First-principles data

We ran r²SCAN on La in dilute solid solution in Al3V12C8 (space group P63/mcm, no. 193) (remark: it replaces Al) and found that its dissolution enthalpy under solute-saturated conditions is 3.01 eV and its relaxation volume ΔV_rel is 12.5 Å³ per solute atom.
We ran r²SCAN on a dilute Sb solute in YNi2Si (space group Pnma) (remark: it replaces Si) and found that its dissolution enthalpy under solute-saturated conditions is 1.40 eV and its relaxation volume ΔV_rel is 10.9 Å³ per solute atom.